First-principles data

Calculations on Al(CH3)2* + RuOF4* → Al(CH3)2F* + RuOF3* on Ru(0001) with harmonic transition-state theory on rev-vdW-DF2 (remark: this method missed its lab check on barriers; no saddle, as the path falls straight to the products; a reactant or product has no intact minimum; further bonds break past the saddle) yield a log10 of the forward rate constant in site⁻¹ s⁻¹ at 200 °C and unit coverages of 13.0, a log10 of the forward rate constant in site⁻¹ s⁻¹ at 300 °C and unit coverages of 13.1 and a log10 of the forward rate constant in site⁻¹ s⁻¹ at 400 °C and unit coverages of 13.1.

With harmonic transition-state theory on r²SCAN+rVV10//rev-vdW-DF2, we obtain for the step in which adsorbed MoCl4 and adsorbed Al react to give adsorbed MoCl3 and adsorbed AlCl on Mo(110) (remark: the same calculation in rev-vdW-DF2 missed its lab check on barriers; the saddle is only one stage's, and another may be higher; DFT didn't follow the whole path) a log10 of the forward rate constant in site⁻¹ s⁻¹ at 200 °C and unit coverages of 5.9, a log10 of the forward rate constant in site⁻¹ s⁻¹ at 300 °C and unit coverages of 7.1, a log10 of the forward rate constant in site⁻¹ s⁻¹ at 400 °C and unit coverages of 8.0 and a log10 of the site-normalized backward rate constant in s⁻¹ at unit coverages, 300 °C of 11.6.